CdI2-type anhydrous magnesium chloride / PBE+D3(BJ) / compression modulus: 22 GPa
YLuSiGeO7 (space group P1, triclinic) / SevenNet-l3i5 (machine-learned potential) / compression modulus: 133 GPa
KCuMnS2 (space group I-4m2, tetragonal) / PBEsol / compression modulus: 40 GPa
ordered InSb0.25As0.75 (space group P-43m, cubic) / PET-OMat-S (machine-learned potential) / compression modulus: 45 GPa